Within AM05, ordered InP0.25Sb0.75 (space group I-42m) is found to have an elastic constant C44 of 30.11 GPa, a Poisson's ratio (Hill average) of 0.282, a Vickers hardness (empirical estimate) of 3.522 GPa, a longitudinal speed of sound in a polycrystal of 3.764 km/s, a transverse speed of sound in a polycrystal of 2.075 km/s and an elastic Debye temperature of 215.1 K. Y2ZnIn (space group P4/mmm) was studied in PET-MAD-S 1.6 (machine-learned potential), where its elastic constant C44 equals 41.05 GPa, its Poisson's ratio (Hill average) equals 0.288, its longitudinal speed of sound in a polycrystal equals 3.977 km/s, its transverse speed of sound in a polycrystal equals 2.171 km/s and its elastic Debye temperature equals 247.9 K. Within PET-OMat-S (machine-learned potential), Ti2Co8Zn3InGa2 (space group I4/mmm) is found to have an elastic constant C44 of 97.26 GPa, a Poisson's ratio (Hill average) of 0.306, a longitudinal speed of sound in a polycrystal of 5.589 km/s, a transverse speed of sound in a polycrystal of 2.956 km/s and an elastic Debye temperature of 423.9 K. Within MACE-MPA-0 (machine-learned potential), LiAlPb2O6 (space group R3) is found to have an elastic constant C44 of 53.68 GPa, a Poisson's ratio (Hill average) of 0.212, a longitudinal speed of sound in a polycrystal of 4.621 km/s, a transverse speed of sound in a polycrystal of 2.793 km/s and an elastic Debye temperature of 400.6 K. InCdTiCl6 (space group P312) was studied in DFT (PBEsol), where its elastic constant C44 equals 8.56 GPa, its largest spin moment on one atom equals 0.737 μB, its Poisson's ratio (Hill average) equals 0.340, its longitudinal speed of sound in a polycrystal equals 3.003 km/s, its transverse speed of sound in a polycrystal equals 1.478 km/s and its elastic Debye temperature equals 164.2 K. ZrMn6GaSn5 (space group P-6m2) was studied in SevenNet-l3i5 (machine-learned potential), where its elastic constant C44 equals 40.16 GPa, its Poisson's ratio (Hill average) equals 0.288, its longitudinal speed of sound in a polycrystal equals 4.685 km/s, its transverse speed of sound in a polycrystal equals 2.555 km/s and its elastic Debye temperature equals 329.4 K. LaPtSbO6 (space group P312) was studied in SevenNet-l3i5 (machine-learned potential), where its elastic constant C44 equals 50.69 GPa, its Poisson's ratio (Hill average) equals 0.354, its longitudinal speed of sound in a polycrystal equals 5.217 km/s, its transverse speed of sound in a polycrystal equals 2.482 km/s and its elastic Debye temperature equals 342.1 K. Co4Pt5In (space group P4/mmm) was studied in PET-OMat-S (machine-learned potential), where its elastic constant C44 equals 74.02 GPa, its Poisson's ratio (Hill average) equals 0.324, its longitudinal speed of sound in a polycrystal equals 4.227 km/s, its transverse speed of sound in a polycrystal equals 2.155 km/s and its elastic Debye temperature equals 295.7 K. TaCrPt6 (space group P-6m2) was studied in MACE-MPA-0 (machine-learned potential), where its elastic constant C44 equals 58.44 GPa, its Poisson's ratio (Hill average) equals 0.346, its longitudinal speed of sound in a polycrystal equals 4.352 km/s, its transverse speed of sound in a polycrystal equals 2.113 km/s and its elastic Debye temperature equals 283.7 K. Within MACE-MPA-0 (machine-learned potential), Pd8CuAg (space group P4/m) is found to have an elastic constant C44 of 74.11 GPa, a Poisson's ratio (Hill average) of 0.345, a longitudinal speed of sound in a polycrystal of 4.273 km/s, a transverse speed of sound in a polycrystal of 2.078 km/s and an elastic Debye temperature of 279.2 K. Ti2MoNi (space group P4/mmm) was studied in MACE-MPA-0 (machine-learned potential), where its elastic constant C44 equals 35.46 GPa, its Poisson's ratio (Hill average) equals 0.359, its longitudinal speed of sound in a polycrystal equals 5.268 km/s, its transverse speed of sound in a polycrystal equals 2.467 km/s and its elastic Debye temperature equals 336.5 K. V4PbC2As (space group P-6m2) was studied in PET-OMat-S (machine-learned potential), where its elastic constant C44 equals 79.75 GPa, its Poisson's ratio (Hill average) equals 0.250, its longitudinal speed of sound in a polycrystal equals 5.713 km/s, its transverse speed of sound in a polycrystal equals 3.298 km/s and its elastic Debye temperature equals 461.6 K. TaPd8 (space group I4/mmm) was studied in GFN1-xTB (tight binding), where its elastic constant C44 equals 58.11 GPa, its Poisson's ratio (Hill average) equals 0.373, its longitudinal speed of sound in a polycrystal equals 4.242 km/s, its transverse speed of sound in a polycrystal equals 1.908 km/s and its elastic Debye temperature equals 259.1 K. Within PET-OMAD-S (machine-learned potential), Al4P3Bi (space group I-42m) is found to have an elastic constant C44 of 45.98 GPa, a Poisson's ratio (Hill average) of 0.283, a longitudinal speed of sound in a polycrystal of 5.568 km/s, a transverse speed of sound in a polycrystal of 3.062 km/s and an elastic Debye temperature of 358.8 K. Within DFT (r2SCAN), PbMoO4 (space group I41/a) (at 16 GPa) is found to have an elastic constant C44 of 30.85 GPa. Experiment gives PbMoO4 (wulfenite, I41/a) at ambient pressure a C44 of 26.7 GPa (298 K). Within MACE-MPA-0 (machine-learned potential), Ge7S2Se2Te3 (space group R-3m) is found to have an elastic constant C44 of 48.56 GPa, a Poisson's ratio (Hill average) of 0.277, a longitudinal speed of sound in a polycrystal of 4.212 km/s, a transverse speed of sound in a polycrystal of 2.339 km/s and an elastic Debye temperature of 270.0 K. Na2ThP2 (space group P-3m1) was studied in MACE-MPA-0 (machine-learned potential), where its elastic constant C44 equals 30.68 GPa, its Poisson's ratio (Hill average) equals 0.255, its longitudinal speed of sound in a polycrystal equals 4.229 km/s, its transverse speed of sound in a polycrystal equals 2.425 km/s and its elastic Debye temperature equals 275.0 K. Sr2Ca2SbBiSe (space group I4mm) was studied in PET-MAD-S 1.6 (machine-learned potential), where its elastic constant C44 equals 19.51 GPa, its Poisson's ratio (Hill average) equals 0.228, its longitudinal speed of sound in a polycrystal equals 4.031 km/s, its transverse speed of sound in a polycrystal equals 2.393 km/s and its elastic Debye temperature equals 240.2 K. AlYMg2 (space group Fm-3m) was studied in DFT (PBEsol), where its elastic constant C44 equals 39.47 GPa, its Poisson's ratio (Hill average) equals 0.312, its longitudinal speed of sound in a polycrystal equals 5.021 km/s, its transverse speed of sound in a polycrystal equals 2.625 km/s and its elastic Debye temperature equals 314.2 K. TiNb3Pd12 (space group P-3m1) was studied in SevenNet-0 (machine-learned potential), where its elastic constant C44 equals 31.88 GPa, its Poisson's ratio (Hill average) equals 0.400, its longitudinal speed of sound in a polycrystal equals 4.787 km/s, its transverse speed of sound in a polycrystal equals 1.953 km/s and its elastic Debye temperature equals 263.3 K. Pb4HgS3Se2 (space group I4mm) was studied in PET-OMat-S (machine-learned potential), where its elastic constant C44 equals 12.32 GPa, its Poisson's ratio (Hill average) equals 0.273, its longitudinal speed of sound in a polycrystal equals 2.845 km/s, its transverse speed of sound in a polycrystal equals 1.589 km/s and its elastic Debye temperature equals 174.8 K. GaBN2 (space group P-4m2) was studied in PET-MAD-S 1.6+D3(BJ) (machine-learned potential), where its elastic constant C44 equals 204.5 GPa, its Poisson's ratio (Hill average) equals 0.234, its Vickers hardness (empirical estimate) equals 27.07 GPa, its longitudinal speed of sound in a polycrystal equals 9.752 km/s, its transverse speed of sound in a polycrystal equals 5.744 km/s and its elastic Debye temperature equals 936.2 K. Within MACE-MPA-0 (machine-learned potential), LaYGeN2O2 (space group P3m1) (remark: doubtful: the cell is unstable against strain in DFT) is found to have an elastic constant C44 of 1.23 GPa and a Poisson's ratio (Hill average) of 0.427. BaMnWO6 (space group P312) was studied in MACE-MPA-0 (machine-learned potential), where its elastic constant C44 equals 26.76 GPa, its Poisson's ratio (Hill average) equals 0.321, its longitudinal speed of sound in a polycrystal equals 4.911 km/s, its transverse speed of sound in a polycrystal equals 2.523 km/s and its elastic Debye temperature equals 338.8 K.